| compound | symmetry | theory | result |
|---|---|---|---|
| In4AlP4Sb | Imm2 | GFN1-xTB (tight binding) | average volume per atom 26.4 Å3/atom |
| HfV6Mn2 | C2/m | DFT-HSE06 | N(E) within ~0.2 eV of EF 0.596 states/eV per atom |